Computed values

Q: What does PBEsol ΔSCF on r²SCAN+rVV10 geometries give for a C atom (bonded to O and 3 C) of intact adsorbed tBuOH on a-HfO2 (6.7 OH/nm²) (coverage 0.84 × 10¹⁴ cm⁻²) (remark: not checked against measurements; one small patch, and a learned potential made the glass)?
A: The core-level C 1s binding-energy shift (relative to C bonded to O and 3 C in gaseous tBuOH) is -0.43 eV.

Task: estimate the r²SCAN ΔSCF on r²SCAN+rVV10 geometries result for a C atom (in a molecule with no bond to the surface; bonded to 3 C and Ru; one of 3 alike) of intact adsorbed (2,4-dimethylpentadienyl)(ethylcyclopentadienyl)ruthenium on hydroxyl-terminated α-Al2O3(0001) at a bridging OH coverage of 15.3 nm⁻² (coverage 0.73 × 10¹⁴ cm⁻²) (remark: not checked against measurements).
Answer: core-level C 1s binding-energy shift (relative to C bonded to 3 C and Ru in gaseous Ru(EtCp)(dmpd), a mean over 3 such atoms) -0.78 eV, initial-state part of the C 1s shift (relative to C bonded to 3 C and Ru in gaseous Ru(EtCp)(dmpd), a mean over 3 such atoms) -0.13 eV and final-state (screening) part of the C 1s shift (relative to C bonded to 3 C and Ru in gaseous Ru(EtCp)(dmpd), a mean over 3 such atoms) -0.65 eV

Task: estimate the HSE06 ΔSCF on r²SCAN+rVV10 geometries result for a C atom (in C2H3O2; bonded to 3 H and C) of reacted acetic acid (split into C2H3O2 (on Ta) and H (on O)) on amorphous Ta2O5 with 4.7 OH per nm² (coverage 0.79 per nm²) (remark: not checked against measurements; one small patch, and a learned potential made the glass; the surface is metastable, as it has a lower form; other products may be lower).
Answer: C 1s binding energy shift relative to C bonded to 3 H and C in gas-phase AcOH -2.03 eV

Q: What does PBEsol ΔSCF on r²SCAN geometries give for chlorine substituting for carbon paired with a silicon-on-carbon antisite in 4H-SiC (4H polytype, charge +3, on the C site with 4 Si at 1.89 Å, atom: C with 4 Si at 1.82 to 1.91 Å, 3.2 Å from the defect) (remark: such values missed their lab check)?
A: The C 1s BE shift referenced to the same crystallographic site in the pristine host is 1.35 eV and the C 1s core-level shift with respect to the site-averaged pristine bulk value is 1.32 eV.

Task: estimate the PBEsol ΔSCF on r²SCAN+rVV10 geometries result for a C atom (bonded to H and 2 C; one of 2 alike) of intact adsorbed CoCp2 on NiSi(010) (clean surface, Pnma indexing, b = shortest axis) (coverage 0.89 × 10¹⁴ cm⁻²) (remark: not checked against measurements; the thin slab distorts; the surface is metastable, as it has a lower form; partly dissociated, with a bond stretched by over 18%; a bond of the surface opens).
Answer: E_B(C 1s) + Φ(adsorbate-free surface) − E_B(C 1s of C bonded to 4 H in gas-phase CH4) -1.91 eV

Q: What does RPBE ΔSCF on r²SCAN+rVV10 geometries give for a C atom (in CH3N; bonded to 3 H and N) of the adsorbed product of the step NMe2* → NMe* + CH3* (earlier: NMe2 is adsorbed alone) on bare Rh(111) (coverage 1.01 per nm²) (remark: not checked against measurements; the product may have lower forms)?
A: The core-level C 1s binding-energy shift (relative to C bonded to 3 H and N in gaseous HNMe2, after adding the adsorbate-free surface's work function) is -1.14 eV.

Q: What does PBEsol ΔSCF on HSE06 geometries give for a C atom (bonded to 1 H at 1.10 Å and 3 Si at 1.86 to 1.87 Å; bonded to the added H; 1.1 Å into the 4H-SiC from the interface) at interstitial H (charge 0; spin moment 1 μB; 0.1 Å into the 4H-SiC from the interface) in a stack of SiO2 layer on the 4H-SiC(1-100) surface (remark: atoms' shifts narrowly missed their lab check; one small model of the interface; the mean of any spin-split line)?
A: The C 1s XPS chemical shift from the mean binding energy in the defect-free 4H-SiC interior is 0.07 eV.

Task: estimate the RPBE ΔSCF on r²SCAN+rVV10 geometries result for a C atom (bonded to 2 H and 2 C; one of 2 alike) of intact adsorbed BuOH on Ru(0001), with a quarter layer of O in hcp hollows (2×2) (coverage 0.99 per nm²) (remark: not checked against measurements; the hole is probably overscreened in this small cell).
Answer: core-level C 1s binding-energy shift (relative to C bonded to 2 H and 2 C in gaseous BuOH, a mean over 2 such atoms, after adding the adsorbate-free surface's work function) -0.67 eV

Task: estimate the PBEsol ΔSCF on r²SCAN+rVV10 geometries result for a C atom (in C4H11O2Si; bonded to 2 H, O and C; one of 2 alike) of the adsorbed product of the step O-Si(OEt)3* → O-SiH(OEt)2* + MeCH=O (earlier: Si(OEt)4 binds at O-H and loses OEt as EtOH) on α-cristobalite SiO2(101) with 4.9 single silanols per nm² (coverage 0.61 per nm²) (remark: not checked against measurements; the product may have lower forms).
Answer: C 1s binding energy shift relative to the C bonded to 2 H, O and C in Si(OEt)4 vapor 0.32 eV

Task: estimate the r²SCAN ΔSCF on r²SCAN+rVV10 geometries result for a C atom (in C8H20N2Si; bonded to 3 H and C; one of 4 alike) of reacted SiH2(NEt2)2 (split into C8H20N2Si (on Ir) and 2 × H (on Ir)) on bare Ir(111) (coverage 0.63 per nm²) (remark: not checked against measurements; other products may be lower; a charge-transfer final state, so the main line may lie higher).
Answer: core-level C 1s binding-energy shift (relative to C bonded to 3 H and C in gaseous SiH2(NEt2)2, after adding the adsorbate-free surface's work function) 0.16 eV and final-state (screening) part of the C 1s shift (relative to C bonded to 3 H and C in gaseous SiH2(NEt2)2, after adding the adsorbate-free surface's work function) -1.41 eV

Q: What does r²SCAN ΔSCF on r²SCAN+rVV10 geometries give for a C atom (in CH3Zn; bonded to 3 H and Zn) of reacted ZnMe2 (split into CH3ClZn (with Cl from the slab, with no bond to the surface) and CH3 (on Si)) on Cl/Si(100)-(2×1) (1 ML, one Cl per dimer atom) (coverage 0.85 × 10¹⁴ cm⁻²) (remark: not checked against measurements; other products may be lower)?
A: The core-level C 1s binding-energy shift (relative to C bonded to 3 H and Zn in gaseous ZnMe2) is -0.40 eV, the initial-state part of the C 1s shift (relative to C bonded to 3 H and Zn in gaseous ZnMe2) is 0.92 eV and the final-state (screening) part of the C 1s shift (relative to C bonded to 3 H and Zn in gaseous ZnMe2) is -1.32 eV.

Task: estimate the RPBE ΔSCF on r²SCAN+rVV10 geometries result for a C atom (in C8H13Pt; bonded to 3 C) of reacted Pt(MeCp)Me3 (split into C8H13Pt (on Ta) and CH3 (on Ta)) on pristine tantalum (110) substrate (coverage 0.81 × 10¹⁴ cm⁻²) (remark: not checked against measurements; other products may be lower).
Answer: core-level C 1s binding-energy shift (relative to C bonded to 3 C and Pt in gaseous Pt(MeCp)Me3, after adding the adsorbate-free surface's work function) -1.68 eV

Q: What does r²SCAN ΔSCF on r²SCAN+rVV10 geometries give for a C atom (in C2H6N; bonded to 3 H and N; one of 2 alike) of the adsorbed product of the step Hf(NMe2)4 → Hf(NMe2)3* + NMe2* on TiO2(110) (rutile, clean surface) (coverage 0.87 × 10¹⁴ cm⁻²) (remark: not checked against measurements; the product may have lower forms)?
A: The carbon 1s core-electron binding-energy shift relative to C bonded to 3 H and N in gaseous Hf(NMe2)4, averaged over 8 such atoms is 0.31 eV, the initial-state term of the C 1s BE shift, ref. C bonded to 3 H and N in gaseous Hf(NMe2)4 (average of 8 such atoms) is 1.67 eV and the ΔBE_final(C 1s) vs. gas-phase TDMAHf, C with 3 H and N neighbours, mean over 8 such atoms is -1.36 eV.

Task: estimate the HSE06 ΔSCF on r²SCAN+rVV10 geometries result for a C atom (in C5HF6O2; bonded to 3 F and C; one of 2 alike) of reacted hexafluoroacetylacetone (enol) (split into C5HF6O2 (on Zn) and H (on O)) on fluorinated ZnO(10-10) (wurtzite) with F at 11.9 per nm² (coverage 0.75 × 10¹⁴ cm⁻²) (remark: not checked against measurements; the surface is metastable, as it has a lower form; other products may be lower).
Answer: ΔBE(C 1s) relative to the C bonded to 3 F and C in gaseous hfacH, average of 2 such atoms -0.45 eV

Q: What does HSE06 ΔSCF on r²SCAN+rVV10 geometries give for a C atom (bonded to 3 H and N; one of 10 alike) of intact adsorbed Ta(NMe2)5 on bare (110) face of GaAs (coverage 0.74 × 10¹⁴ cm⁻²) (remark: not checked against measurements)?
A: The C 1s CLS relative to the C bound to 3 H and N in gas-phase PDMAT is -0.34 eV.

Q: What does HSE06 ΔSCF on r²SCAN+rVV10 geometries give for a C atom (bonded to 2 H, N and C; C-N 1.50 Å, C-C 1.52 Å) of intact adsorbed Hf(NEtMe)4 on beta-Si3N4 (0001) (clean surface) (coverage 0.67 × 10¹⁴ cm⁻²) (remark: not checked against measurements; the surface is metastable, as it has a lower form; partly dissociated, with a bond stretched by over 18%)?
A: The C 1s core-level shift with respect to C bound to 2 H, N and C in gaseous TEMAH is -0.20 eV.

Q: What does PBEsol ΔSCF on r²SCAN+rVV10 geometries give for a C atom (bonded to 3 H and C; one of 2 alike) of intact adsorbed AlMe2(OiPr) on bare (10-10) face of GaN (coverage 1.01 × 10¹⁴ cm⁻²) (remark: not checked against measurements; at best metastable, as a reacted form is lower)?
A: The C 1s core-level shift (CLS) referenced to the C atom with 3 H and one C as neighbors in an isolated AlMe2(OiPr) molecule is -0.83 eV.

Q: What does PBEsol ΔSCF on r²SCAN+rVV10 geometries give for a C atom (bonded to 3 H and C; one of 2 alike) of intact adsorbed iPrOH on pristine tungsten (110) substrate (coverage 0.88 × 10¹⁴ cm⁻²) (remark: not checked against measurements; the hole is probably overscreened in this small cell)?
A: The core-level C 1s binding-energy shift (relative to C bonded to 3 H and C in gaseous iPrOH, a mean over 2 such atoms, after adding the adsorbate-free surface's work function) is -0.42 eV.

Task: estimate the PBEsol ΔSCF on r²SCAN+rVV10 geometries result for a C atom (bonded to 2 H, O and C; one of 4 alike) of intact adsorbed Si(OEt)4 on pristine copper (111) substrate (coverage 0.67 × 10¹⁴ cm⁻²) (remark: not checked against measurements).
Answer: core-level C 1s binding-energy shift (relative to C bonded to 2 H, O and C in gaseous Si(OEt)4, after adding the adsorbate-free surface's work function) -0.51 eV

Task: estimate the r²SCAN ΔSCF on r²SCAN+rVV10 geometries result for a C atom (in C9H17HfN2; bonded to H, 2 C and Hf; one of 5 alike) of reacted HfCp(NMe2)3 (split into C9H17HfN2 (on Al and N) and C2H6N (on Al)) on bare (10-10) face of AlN (coverage 0.59 × 10¹⁴ cm⁻²) (remark: not checked against measurements; other products may be lower).
Answer: C 1s XPS chemical shift vs. C bonded to H, 2 C and Hf in the free HfCp(NMe2)3 molecule 0.15 eV, initial-state part of the C 1s shift (relative to C bonded to H, 2 C and Hf in gaseous HfCp(NMe2)3) 1.19 eV and final-state (screening) contribution to the C 1s core-level binding-energy shift relative to C bonded to H, 2 C and Hf in gaseous HfCp(NMe2)3 -1.04 eV

Q: What does PBEsol ΔSCF on r²SCAN+rVV10 geometries give for a C atom (bonded to 3 H and N; one of 4 alike) of intact adsorbed SiMe2(NMe2)2 on clean CoSi2(111) surface with Si–Co–Si trilayer termination (coverage 0.91 × 10¹⁴ cm⁻²) (remark: not checked against measurements; the hole is probably overscreened in this small cell)?
A: The work-function-corrected C 1s BE shift (adsorbate-free surface Φ added) relative to C bonded to 3 H and N in gas-phase Me2Si(NMe2)2 is 0.03 eV.

Q: What does RPBE ΔSCF on r²SCAN+rVV10 geometries give for a C atom (bonded to H and 2 C; one of 4 alike) of adsorbed MgCp2 (with a ligand detached from its metal) on bare (110) face of NiAl (coverage 1.08 × 10¹⁴ cm⁻²) (remark: not checked against measurements; partly dissociated, with a bond stretched by over 18%)?
A: The core-level C 1s binding-energy shift (relative to C bonded to H, 2 C and Mg in gaseous MgCp2, after adding the adsorbate-free surface's work function) is -1.39 eV.

Task: estimate the PBEsol ΔSCF on r²SCAN+rVV10 geometries result for a C atom (bonded to 3 H and Al) of intact adsorbed AlMeCl2 on bare Mo(110) (coverage 0.89 per nm²) (remark: not checked against measurements; at best metastable, as a reacted form is lower; a charge-transfer final state, so the main line may lie higher).
Answer: core-level C 1s binding-energy shift (relative to C bonded to 3 H and Al in gaseous AlMeCl2, after adding the adsorbate-free surface's work function) -2.31 eV

Q: What does HSE06 ΔSCF on r²SCAN+rVV10 geometries give for a C atom (bonded to 3 H and C) of intact adsorbed RuCpEt(CO)2 on surface-hydroxylated m-ZrO2(-111) (4.5 OH_br/nm²) (coverage 0.75 × 10¹⁴ cm⁻²) (remark: not checked against measurements)?
A: The core-level C 1s binding-energy shift (relative to C bonded to 3 H and C in gaseous RuCpEt(CO)2) is -0.28 eV.

Task: estimate the HSE06 ΔSCF on r²SCAN+rVV10 geometries result for a C atom (in C8H13Pt; bonded to H and 2 C; C-C 1.37 to 1.45 Å) of reacted Pt(MeCp)Me3 (split into C8H13Pt (on Ge and Si) and CH3 (on Si)) on adsorbate-free (100) surface of Si0.5Ge0.5 with p(2×2)-ordered tilted dimers (coverage 0.82 × 10¹⁴ cm⁻²) (remark: not checked against measurements; one random arrangement of the alloy; other products may be lower; less sure, as electrons probably drifted into a level that the hole pulls down).
Answer: core-level C 1s binding-energy shift (relative to C bonded to H, 2 C and Pt in gaseous Pt(MeCp)Me3, a mean over 2 such atoms) -0.96 eV

Q: What does r²SCAN ΔSCF on r²SCAN+rVV10 geometries give for a C atom (in C2H5Zn; bonded to 3 H and C) of the adsorbed product of the step O-H* + ZnEt2 → O-ZnEt* + C2H6 on dimerized Ge(100) (2×1) fully covered by OH/H pairs, one per dimer, with the OH groups in line along one side of the row (coverage 0.78 × 10¹⁴ cm⁻²) (remark: not checked against measurements; the product may have lower forms)?
A: The core-level C 1s binding-energy shift relative to C bonded to 3 H and C in gaseous ZnEt2 is -0.97 eV, the initial-state part of the C 1s shift (relative to C bonded to 3 H and C in gaseous ZnEt2) is 0.30 eV and the final-state C 1s core-level shift contribution relative to the C bonded to 3 H and C in free ZnEt2 molecules is -1.27 eV.

Q: What does HSE06 ΔSCF on r²SCAN+rVV10 geometries give for a C atom (in C9H17HfN2; bonded to 3 H and N; C-N 1.41 Å) of reacted HfCp(NMe2)3 (split into C9H17HfN2 (on O) and C2H6N (on Sn)) on bare rutile SnO2(110) (coverage 0.78 per nm²) (remark: not checked against measurements; other products may be lower)?
A: The C 1s binding energy shift vs. C bound to 3 H and N in HfCp(NMe2)3 vapor is 1.24 eV.

Q: What does r²SCAN ΔSCF on r²SCAN+rVV10 geometries give for a C atom (bonded to H, 2 C and Mg; one of 4 alike) of intact adsorbed MgCp2 on bare cubic TaN(100), distorted (coverage 0.65 per nm²) (remark: not checked against measurements; the thin slab distorts; the surface is metastable, as it has a lower form; partly dissociated, with a bond stretched by over 18%; the slab is probably too thin, so it may be 0.4 eV off)?
A: The core-level C 1s binding-energy shift (relative to C bonded to H, 2 C and Mg in gaseous MgCp2, after adding the adsorbate-free surface's work function) is -1.46 eV, the initial-state part of the C 1s shift (relative to C bonded to H, 2 C and Mg in gaseous MgCp2, after adding the adsorbate-free surface's work function) is 0.64 eV and the final-state (screening) part of the C 1s shift (relative to C bonded to H, 2 C and Mg in gaseous MgCp2, after adding the adsorbate-free surface's work function) is -2.10 eV.